Simulation summary

With vdW-DF2, we obtain for RuCp2 adsorbed on bare β-Mo2N(001) (coverage 0.69 per nm², intact) (remark: partly dissociated, with a bond stretched by over 18%; the surface is metastable, as it has a lower form; a bond of the surface opens) a shortest bond from adsorbate Ru to surface Mo of 2.54 Å.